DFT results

| crystal | case | theory | remark | result |
|---|---|---|---|---|
| polar orthorhombic (Pca21) Hf0.5Zr0.5O2 with Ga on 3.12% of the cation sites and Ta on 3.12% of the cation sites | stress-free, one quasi-random Hf15Zr15GaTaO64 cell | HSE06 on r2SCAN+rVV10 geometries | not checked against measurements | theoretical band gap (counting any defect levels) 5.3 eV |
| Nd-doped wurtzite AlN with Nd on 33.3% of cation sites | fully relaxed, single Al32Nd16N48 SQS | HSE06 on r2SCAN+rVV10 geometries | this method missed its lab check; 4f levels left out | theoretical band gap (counting any defect levels) 3.3 eV |
| (Ca, Hf)-codoped w-AlN with Ca on 16.7% and Hf on 16.7% of cation sites | (0001) epitaxial film, -3% biaxial strain, alloy modeled by one Al32Ca8Hf8N48 SQS | GGA-PBEsol | the same calculation in HSE06 missed its lab check | theoretical band gap (counting any defect levels) 1.8 eV |
| (Ca, Ta)-codoped w-GaN with Ca on 8.33% and Ta on 4.17% of cation sites | fully relaxed, single Ga42Ca4Ta2N48 SQS | HSE06 on r2SCAN+rVV10 geometries | this method missed its lab check | theoretical band gap (counting any defect levels) 2.8 eV |
| Fe-doped orthorhombic Pbcn HfO2 with 18.8% of cation sites doped and charge-compensating O vacancies on 4.69% of O sites | fully relaxed, single Hf26Fe6O61 SQS | r²SCAN | not checked against measurements | theoretical band gap (counting any defect levels) 1.8 eV |
| (La, Nb) co-doped monoclinic ZrO2 (P21/c) with 12.5% La and 12.5% Nb on the cation sites | fully relaxed, single Zr24La4Nb4O64 SQS | HSE | not checked against measurements | theoretical band gap (counting any defect levels) 4.5 eV |
| TiO2:Mg (rutile, 1 Mg_Ti + 1 V_O in 8 f.u.) | most energetically favorable configuration examined, (110) film epitaxially constrained to the RuO2 lattice, symmetry P1 | DFT-LDA | not checked against measurements; for one orientation of the dopants | theoretical band gap 2.1 eV |
| TiO2:Ga (rutile, 2 Ga_Ti + 1 V_O in 8 f.u.) | most energetically favorable configuration examined, (101) film epitaxially constrained to the RuO2 lattice, symmetry P1 | HSE06 on r2SCAN+rVV10 geometries | not checked against measurements; for one orientation of the dopants | theoretical band gap 3.7 eV |
| silicon-doped tetragonal HfO2 (P42/nmc) with 3.12% of cation sites taken by Si and 1.56% of O sites empty without charge compensation | fully relaxed, single Hf31SiO63 SQS | HSE | not checked against measurements; the tetragonal cell is distorted, and is tetragonal only on average | theoretical band gap (counting any defect levels) 2.6 eV |
| Al-doped monoclinic Hf0.5Zr0.5O2 (P21/c) with Al on 6.25% of cation sites and charge-compensating vacancies on 1.56% of O sites | Hf15Zr15Al2O63 SQS supercell, one configuration, matched to the polar phase's (111) plane at +1% biaxial strain, own lowest-energy orientation | HSE06 on r2SCAN+rVV10 geometries | not checked against measurements; the monoclinic phase is strongly distorted | theoretical band gap (counting any defect levels) 5.5 eV |
| tetragonal (P42/nmc) ZrO2 with Mg on 3.12% of the cation sites and W on 3.12% of the cation sites | stress-free, one quasi-random Zr30MgWO64 cell | GGA-PBEsol | not checked against measurements | theoretical band gap (counting any defect levels) 3.0 eV |
| ZrO2:(Ca,Mo) in the polar Pca2₁ phase, on 3.12% and 3.12% of cation sites respectively | fully relaxed, one Zr30CaMoO64 SQS, lowest unconstrained polarization switching pathway found for 32 f.u. | HSE06 on r2SCAN+rVV10 geometries | - | theoretical band gap (at the transition state) 3.6 eV |